First-principles data

Compound & Functional & Remark & Result \\
\hline
Mg2Sn(111) (Fm-3m) grown on TiO2(101) (P42/mnm) & r2SCAN+rVV10 & - & work of separation per unit area 1.09 J m-2; minimum distance across the interface d_min 1.99 Å; interface dipole -1.32 eV \\
ZrRh3(111) (Pm-3m) grown on Au(111) (Fm-3m) & r2SCAN+rVV10 & - & work of separation per unit area 3.60 J m-2; minimum distance across the interface d_min 2.82 Å; contact potential -0.748 eV \\
LaAsTe(001) (Pnma) grown on CsCl(110) (Pm-3m), lattice match 2 & r2SCAN+rVV10 & - & work of separation per unit area 0.467 J m-2; minimum distance across the interface d_min 2.90 Å; interface dipole 1.41 eV \\
Cu2CdGeSe4(001) (I-42m) grown on LiI(100) (Fm-3m) & r2SCAN+rVV10 & - & work of separation per unit area 0.420 J m-2; minimum distance across the interface d_min 2.70 Å; interface dipole 0.570 eV \\
BaS(100) (Fm-3m) grown on BaSnO3(100) (Pm-3m) & r2SCAN+rVV10 & - & work of separation per unit area 0.851 J m-2; minimum distance across the interface d_min 2.55 Å; interface dipole -0.727 eV \\
AlAs(110) (F-43m) grown on Ca3BiN(110) (Pm-3m) & r2SCAN+rVV10 & - & work of separation per unit area 0.636 J m-2; minimum distance across the interface d_min 2.90 Å; interface dipole 1.96 eV \\
ZrIr3(111) (Pm-3m) grown on NdPt2(111) (Fd-3m) & r2SCAN+rVV10 & - & work of separation per unit area 4.21 J m-2; minimum distance across the interface d_min 2.68 Å; contact potential 0.832 eV \\
I4/mmm Ba2ZrS4(001) on R-3 CrI3(0001) & r2SCAN+rVV10 & - & work of separation per unit area 0.300 J m-2; minimum distance across the interface d_min 3.65 Å; interface dipole -0.444 eV \\
Li(100) (Im-3m) grown on ZrPtGe(001) (Pnma), lattice match 3 & r2SCAN+rVV10 & - & work of separation per unit area 2.44 J m-2; minimum distance across the interface d_min 2.45 Å; contact potential -1.67 eV \\
CoSi2(111) (Fm-3m) grown on W(100) (Im-3m), lattice match 3 & r2SCAN+rVV10 & - & work of separation per unit area 5.14 J m-2; minimum distance across the interface d_min 2.48 Å; contact potential 0.784 eV \\
TaO2(100) (P42/mnm) grown on BaMg2P2(0001) (P-3m1) & r2SCAN+rVV10 & this method failed a lab check: work of separation & work of separation per unit area 0.823 J m-2 \\
NbN(10-10) (P-6m2) grown on CaO(100) (Fm-3m), lattice match 2 & r2SCAN+rVV10 & this method failed a lab check: work of separation & work of separation per unit area 0.570 J m-2 \\